Simulation summary

Task: estimate the mBEEF result for the TiIr2In (110) surface (space group P4/mmm) (10.5 Å film).
Answer: electronic DOS in a window of about ±0.2 eV centered on the Fermi energy 0.571 states/eV per atom

Task: estimate the TM result for ScPd6Ga2 (space group C2/m).
Answer: electronic DOS in a window of about ±0.2 eV centered on the Fermi energy 0.421 states/eV per atom

Q: What does vdW-DF-cx give for the CuInSn (101) surface (space group P42/mmc) (14.6 Å film) (remark: doubtful)?
A: The electronic DOS in a window of about ±0.2 eV centered on the Fermi energy is 0.378 states/eV per atom.

Task: estimate the r2SCAN result for the Cr5Fe3 (010) surface (space group Cmmm) (3.9 Å film) (remark: doubtful: the cells may be in different spin or electronic states, so their differences needn't come from the stated change).
Answer: electronic DOS in a window of about ±0.2 eV centered on the Fermi energy 0.892 states/eV per atom, spin polarisation of the electronic states near the Fermi level -30.96 % and maximum site-projected spin moment 2.897 μ_B

Task: estimate the HSE06 result for the (001) surface of Y4CuIn (space group P21/m) (8.4 Å film).
Answer: electronic DOS in a window of about ±0.2 eV centered on the Fermi energy 0.539 states/eV per atom

Q: What does PBEsol give for the NaZr2AsTe2 (11-20) surface (space group R-3m) (4.0 Å film)?
A: The electronic DOS in a window of about ±0.2 eV centered on the Fermi energy is 0.439 states/eV per atom.

Q: What does rev-vdW-DF2 give for the Ti2CSb (11-20) surface (space group R-3m) (8.0 Å film)?
A: The electronic DOS in a window of about ±0.2 eV centered on the Fermi energy is 0.759 states/eV per atom.

Q: What does HSE06 give for the CoNi4Cu5 (100) surface (space group C2/m) (12.4 Å film)?
A: The electronic DOS in a window of about ±0.2 eV centered on the Fermi energy is 0.226 states/eV per atom, the spin polarisation of the electronic states near the Fermi level is 8.63 % and the maximum site-projected spin moment is 2.005 μ_B.

Q: What does vdW-DF3-opt2 give for the Sr3AuIn3Ge2 (10-10) surface (space group P-62m) (13.0 Å film)?
A: The electronic DOS in a window of about ±0.2 eV centered on the Fermi energy is 0.442 states/eV per atom.

Q: What does r2SCAN give for NbIr8 (space group I4/mmm)?
A: The electronic DOS in a window of about ±0.2 eV centered on the Fermi energy is 0.823 states/eV per atom.

Q: What does rVV10 give for a (11-20) slab of Y3C2 (about 7 Å thick, with Lu for the outermost Y)?
A: The electronic DOS in a window of about ±0.2 eV centered on the Fermi energy is 0.470 states/eV per atom.

Task: estimate the HSE06 result for the (010) surface of Ca2RhGeSn (space group C2/m) (8.8 Å film).
Answer: electronic DOS in a window of about ±0.2 eV centered on the Fermi energy 0.315 states/eV per atom

Q: What does r2SCAN+SOC give for the (10-11) surface of BaCu4P2 (space group R-3m) (3.4 Å film)?
A: The electronic DOS in a window of about ±0.2 eV centered on the Fermi energy is 0.371 states/eV per atom.

Task: estimate the LDA result for the (10-11) surface of In2Se (space group P-3m1) (8.9 Å film).
Answer: electronic DOS in a window of about ±0.2 eV centered on the Fermi energy 0.368 states/eV per atom

Task: estimate the TM result for LaAuZn2Ge (space group I4mm).
Answer: electronic DOS in a window of about ±0.2 eV centered on the Fermi energy 0.415 states/eV per atom

Q: What does PBEsol give for the Co2Pt2Cu (010) surface (space group Imm2) (3.6 Å film)?
A: The electronic DOS in a window of about ±0.2 eV centered on the Fermi energy is 1.221 states/eV per atom, the spin polarisation of the electronic states near the Fermi level is -67.44 % and the maximum site-projected spin moment is 2.017 μ_B.

Q: What does PBEsol give for the (11-20) surface of HfTi3As2P2 (space group P3m1) (7.1 Å film)?
A: The electronic DOS in a window of about ±0.2 eV centered on the Fermi energy is 0.756 states/eV per atom.

Task: estimate the r2SCAN+rVV10+SOC result for CaAgCuSi2 (space group I-4m2).
Answer: electronic DOS in a window of about ±0.2 eV centered on the Fermi energy 0.269 states/eV per atom

Task: estimate the PBEsol result for the Hf2IrPd (001) surface (space group C2/m) (19.9 Å film).
Answer: electronic DOS in a window of about ±0.2 eV centered on the Fermi energy 0.678 states/eV per atom

Q: What does r2SCAN give for a (11-20) slab of YbZnSn (about 9 Å thick, with Pb for the outermost Sn)?
A: The electronic DOS in a window of about ±0.2 eV centered on the Fermi energy is 2.284 states/eV per atom.

Task: estimate the optB86b-vdW result for a (110) slab of Ru2Rh2NiAl5 (about 8 Å thick, with Pt for the outermost Ru) (remark: doubtful).
Answer: electronic DOS in a window of about ±0.2 eV centered on the Fermi energy 0.373 states/eV per atom

Task: estimate the r2SCAN result for the La3PdGe3 (100) surface (space group Imm2) (10.6 Å film).
Answer: electronic DOS in a window of about ±0.2 eV centered on the Fermi energy 0.625 states/eV per atom

Q: What does r2SCAN give for the PdNi3 (110) surface (space group P4/mmm) (3.6 Å film)?
A: The electronic DOS in a window of about ±0.2 eV centered on the Fermi energy is 1.145 states/eV per atom, the spin polarisation of the electronic states near the Fermi level is -70.66 % and the maximum site-projected spin moment is 0.879 μ_B.

Q: What does PBEsol give for MnNi3Ga2 (space group P-3m1)?
A: The electronic DOS in a window of about ±0.2 eV centered on the Fermi energy is 0.591 states/eV per atom, the spin polarisation of the electronic states near the Fermi level is -26.20 % and the maximum site-projected spin moment is 3.271 μ_B.